{"formula": "monoclinic ordered Sc₀.₅In₀.₂₅Ga₀.₂₅N", "sg": "Cm", "xc": "HSE06", "computed band-gap energy [eV]": 2.59}
{"formula": "orthorhombic ordered In₀.₅Al₀.₅Bi", "sg": "Pmmn", "case": "in the InAlSb₂ lattice", "xc": "r2SCAN", "remark": "without LO-TO splitting", "maximum zone-center phonon frequency (no LO-TO splitting) [cm-1]": 241}